* zincblende GaP in F-43m, cubic, P = 2 GPa: LDA+SOC calculated energy band gap 1.4 eV [expt.: GaP (F-43m): band gap = 2.24 eV (p-type)]
* TaTiC in R3m, rhombohedral, lattice parameters set to ZrTiC values: WC calculated energy band gap 0.0 eV
* TiTaNbAl5 in P4/mmm, tetragonal: r2SCAN+SOC calculated energy band gap 0.0 eV
* B2 RuGa in Pm-3m: vdW-DF-cx calculated energy band gap 0.0 eV
* B3 AlAs, ε_[001] = +1%, uniaxial: PBE0 calculated energy band gap 2.8 eV [expt.: unstrained AlAs (zincblende, F-43m): band gap = 2.15 eV (300 K, indirect)]
* wurtzite ZnS in P63mc, hexagonal: HSE03 calculated energy band gap 3.3 eV [expt.: band gap = 3.91 eV (2H, 2 K, gap at Gamma)]
* cubic SrF2, P = 5 GPa: PBEsol calculated energy band gap 7.3 eV
* BaHgO2 in R-3m, rhombohedral, under biaxial strain of -1% in the (0001) plane: GW (G0W0@PBE) calculated energy band gap 4.1 eV